wurtzite gallium(III) nitride, lithium substituting for gallium neighboring manganese substituting for gallium, charge -2, spin 2, about Cs symmetry, nucleus: Ga with 4 N at 1.93 to 1.96 Å, 3.23 Å from the atom with the most spin, mean of 2 alike / DD-PBE0 on HSE06 geometries (remark: the isotropic part lacks core polarization) / isotropic hyperfine parameter a(⁶⁹Ga): 13.2 MHz / ⁶⁹Ga anisotropic hyperfine parameter b (A∥ = a + 2b): 0.73 MHz
Ir(111) (clean), band of the Ir-F stretch of F bonded to Ir (one mode per cell) at the reacting site before the step F* + H* → HF (earlier: HF dissociates at a bond to H), simulation cell of 1.0 nm² / DFT (PBEsol) (remark: such values missed their lab check in r2SCAN+rVV10) / vibrational frequency in the harmonic approximation: 540 cm⁻¹
amorphous Hf41Si11N48 with one added Pd atom, geometry-optimized from the largest cavities, site average / PBEsol on r2SCAN geometries (remark: the same calculation in r2SCAN missed its lab check; a learned potential made the glass; single hops understate the barrier to diffusion) / lowest single-hop migration barrier: 1.37 eV / dissolution energy at the saddle point of the lowest-barrier hop, relative to bulk Pd: 0.76 eV
monoclinic hafnium dioxide, lutetium substituting for hafnium neighboring zirconium substituting for hafnium, charge +1, spin 1, about C1 symmetry, nucleus: O with 3 Hf at 2.04 to 2.17 Å, 2.61 Å from the atom with the most spin / DD-PBE0 on HSE06 geometries / a_iso(¹⁷O): -8.34 MHz / electron–nuclear dipolar coupling constant T for ¹⁷O (A∥ = A_iso + 2T): -9.84 MHz / ¹⁷O quadrupole coupling constant: -2.04 MHz / Voronoi spin population of the atom: 0.116 electrons
indium(III) phosphide (InP) (F-43m, No. 216), copper on the indium sublattice at the P-core 90° Shockley partial dislocation, Burgers vector 1/6⟨112⟩, line along ⟨110⟩, glide plane (111), core structure: glide set, with the double-period reconstruction, one defect per 16.7 Å of line / HSE06 on r2SCAN geometries (remark: not checked against measurements) / thermodynamically stable defect charge state at the core, midgap Fermi level: -2 e / stable q (bulk site, EF − EV = Eg/2): -2 e / bulk defect level (0/-1) above Ev: 0.21 eV / bulk defect level (-1/-2) above Ev: 0.65 eV
1.5% biaxially compressed SiO2/Si(001), O atom (bonded to 1 Si at 1.53 Å; 0.0 Å from the defect's centre; 5.4 Å into the amorphous SiO2 from the interface) at an O dangling bond (backed by one Si) (charge -1; 5.4 Å into the amorphous SiO2 from the interface) in a stack / HSE06 ΔSCF (remark: atoms' shifts narrowly missed their lab check; one small model of the interface) / O 1s chemical shift from the average binding energy in the bulk-like region of the amorphous SiO2 in the absence of the defect: -5.46 eV
Si0.5Ge0.5(100)-(2×1):H with one H per dimer atom, In atom (in Cl3In; bonded to 3 Cl, and to Ge of the surface) of reacted InCl3 (inserted into a surface Ge-Si bond), surface coverage 0.82 nm⁻² / r2SCAN ΔSCF on r2SCAN+rVV10 geometries (remark: its lab check passed, but had no case like this; one random arrangement of the alloy; its calibration, in a metal, may not carry over; other products may be lower) / In 3d5/2 core ionization energy (relative to the vacuum level of the surface with no adsorbate, calibrated using one experimental peak): 449.60 eV
hydroxylated α-cristobalite SiO2(101) (single silanols, 4.9 OH/nm²), gain peak (mostly the antisymmetric N-C stretch of CH3 bonded to N) in the infrared difference spectrum (after less before, reacting groups only, field normal to the surface, 20 cm-1 line width) of the step Hf-O-H* + Zr(NMe2)4 → Hf-O-Zr(NMe2)3* + HNMe2 (earlier: HfCl4 binds at O-H and loses Cl as HCl, then H2O replaces the grafted group's Cl with OH, releasing HCl (three times)), simulation cell of 1.6 nm² / r2SCAN+rVV10 (remark: not checked against measurements; the product may have lower forms) / increase in IIR per cell, reported as one line of the same peak amplitude: 16 km/mol
fluorinated m-ZrO2(-111), F areal density 18.0 × 10¹⁴ cm⁻², reaction Zr(TMEDA)* + 4 F* → Zr vacancy + ZrF4(TMEDA)(g) (TMEDA = tetramethylethylenediamine) at a top Zr atom (originally bonded to 6 F; already out on the surface, 6.4 Å from its lattice site), 1.33 nm² cell of a rebuilt version of the surface / r2SCAN+rVV10 (remark: not checked against measurements; the surface has many rebuilt forms, and lower ones may exist; the surface is metastable, as it has a lower form) / etch product desorption energy: 3.25 eV
rupture of the Si–N linkage upon HF2⁻ attack on Si(OH)3–NH2 (a molecular model of silicon nitride) in aqueous media, 2 additional explicit water molecules, 1 M etchant, associative mechanism / LC-ωPBE-D3(BJ)/SMD//B3LYP-D4 (remark: this method missed its lab check; ωB97M-V's Si-N barriers are far below those from measured etch rates) / ΔG‡ at 25 °C (maximum rise in G from the reactants or any prior minimum): 41.4 kJ/mol / log10 k (Eyring, per bond, k in s⁻¹, 25 °C, 1 M etchant): 5.5
WC (P-6m2), Re migration by the vacancy mechanism, on W's site, paired with a vacancy of W / optB86b-vdW on r2SCAN geometries (remark: not checked against measurements) / impurity–vacancy binding energy (positive if attractive): 0.14 eV
thermal three-pulse ALD of Rh on Rh(111): Rh(MeCp)(chd) first, O2 second, NH3 third, doses: 10 Pa for 2 s then 100 Pa for 10 s then 100 Pa for 10 s, with 5 s purges, chd: 1,3-cyclohexadiene / a mean-field microkinetic model on rev-vdW-DF2 (worse than guessing on published processes) (remark: this model missed its lab check; depends on steps whose barriers are unknown; the model has no sink for the precursor's carbon, so any that stays limits growth; no sign that the precursor is stable; the precursor may go on decomposing, so the real window may end far lower; the film may be impure) / upper temperature limit of the ALD window (scanned from 50 to 400 °C): 400 °C
aqueous cleavage of the Sn-O bond of Sn(CH3)(OH)2-OSn(OH)2CH3 (a cluster model of a tin-oxo resist) by HF with H3O⁺, 3 additional explicit water molecules, 1 M preassociated etchant, incoming ligand binds to the metal first / ωB97M-V/SMD//B3LYP-D4 (remark: this method missed its lab check; includes the metal's uptake of water; the metal may hold too few waters; forms with a further bridge, which can be much lower, were left out) / ΔG of the intermediate vs. separated reactants (bond intact, new ligand other than H2O on the metal, 25 °C): -97.3 kJ/mol / ΔG(TS2, Sn–O cleavage + H transfer) vs. separated reactants at 25 °C: -63.4 kJ/mol / Gibbs free energy of the product complex relative to the separated reactants at 25 °C: -82.0 kJ/mol
clean TiN(100) surface, surface Ti atom (bonded to 5 N, and to C of the adsorbate; 0.1 Å above the adsorbate-free surface's top heavy atom) beside the adsorbed product of the step GaEt3 → GaEt2* + Et*, surface coverage 0.86 nm⁻² / r2SCAN on r2SCAN+rVV10 geometries (remark: the product may have lower forms) / Bader atomic charge q(Ti) in the electronic ground state: 1.92 e / Bader charge of Ti with the core hole (hole charge included): 1.54 e
germanium (Ge) (Fd-3m, No. 227), N interstitial at the Lomer dislocation, Burgers vector 1/2⟨110⟩, line along ⟨110⟩, glide plane (001), core structure: 5/7 ring, one defect per 16.1 Å of line / HSE06 on r2SCAN geometries (remark: the same calculation in r2SCAN missed its lab check in Si; may be much too strong, as the cell's other dislocations add to the shear; an electronic state is unsure; the crystal between the cell's cores is strongly sheared) / binding energy to the dislocation in charge state +1 (positive = attractive): 1.46 eV / binding energy to the dislocation in charge state -1 (positive = attractive): 1.81 eV
4H-silicon carbide, phosphorus substituting for silicon neighboring the silicon vacancy, 4H polytype, charge -2, C1 but nearly Cs symmetry, local vibrational mode: the highest of 3 found about its light atoms, mainly a stretch of C-P / r2SCAN meta-GGA / vibrational frequency in the harmonic approximation: 1033 cm⁻¹ / ω_harm (one ¹²C → ¹³C, 1.69 Å from defect P): 1006 cm⁻¹
amorphous In-Zn-O with In:Zn = 1:5, O atom (bonded to 2 In and 1 Zn; to 2 In and 2 Zn without the defect; 2.77 Å from the defect) at an O vacancy holding one H (charge +1; as H on metal; the missing O was bonded to 2 In and 1 Zn; nearest metals Zn at 2.0 Å, In at 2.1 Å, In at 2.5 Å, Zn at 2.8 Å and Zn at 3.2 Å) / LAK on r2SCAN geometries (remark: such values missed their lab check; a learned potential made the glass) / NQCC C_Q for ¹⁷O: -2.10 MHz
Sc,V:HfO2, orthorhombic Pbcn, 9.38% Sc + 9.38% V on cation sites, stress-free, Hf26Sc3V3O64 SQS supercell, one configuration / DFT (PBEsol) (remark: not checked against measurements) / pseudocubic lattice parameter, shortest axis: 4.861 Å / intermediate pseudocubic lattice constant: 5.153 Å / long-axis lattice parameter of the pseudocubic cell: 5.690 Å
zinc-blende ZnSe (F-43m), Ge on Zn's site, neutral, 1e20 defects/cm³ / r2SCAN + T-matrix and Boltzmann transport (remark: this method missed its lab check) / lattice thermal conductivity κL at 200 K: 14.0 W/(m·K) / lattice thermal conductivity κL at 400 K: 7.89 W/(m·K) / lattice thermal conductivity κL at 600 K: 5.39 W/(m·K)
ordered In0.5Al0.5P (P-4m2, No. 115), lithium interstitial defect, chemical potentials referenced to the elemental phases / rev-vdW-DF2 with HSE06 band edges (remark: a lower state may be missing; not checked against measurements) / formation energy with the Fermi level at midgap: -0.43 eV / stable charge state q at midgap EF: 1 e
reaction Mo(CH2CHCH2)Cp(CO)2* + H* → MoCp(CO)2* + CH3CHCH2* on Mo(111) / optB88-vdW//rev-vdW-DF2 (remark: this method puts whole depositions too far uphill) / surface reaction energy ΔE, each adsorbate in its own cell: -0.28 eV
diamond cubic silicon, substitutional gold dopant neighboring a manganese interstitial defect, charge +1, spin 3/2, about C3v symmetry, nucleus: Si with 4 Si at 2.35 to 2.37 Å, 6.08 Å from the atom with the most spin, mean of 6 alike / PBEsol on HSE06 geometries (remark: may be spin-contaminated; sensitive to the k-mesh) / Voronoi spin population of the atom: -0.017 electrons
c-boron nitride, zinc substituting for boron, net charge +1, S = 1 spin state, roughly trigonal (C_3v) / HSE06 hybrid DFT / integrated spin density summed over all B sites: -0.02 electrons / integrated spin density summed over all N sites: 1.88 electrons / integrated spin density summed over all Zn sites: 0.14 electrons
the reaction Si3H8* → SiH3SiH2SiH2* + H* on Si-terminated tetragonal WSi2(112) precovered with 14.5 Si per nm², 1.24 nm² cell / harmonic transition-state theory on RPBE//rev-vdW-DF2 (remark: the surface itself rearranges; an adsorbed state may be short-lived; the barrier may be far too high, as the path may not begin at the reactant's lowest pose; the search may have missed a lower arrangement of the layer) / log₁₀(k_−1/s⁻¹), reverse step, per site with θ = 1 for each reacting adsorbate, T = 300 °C: -1.5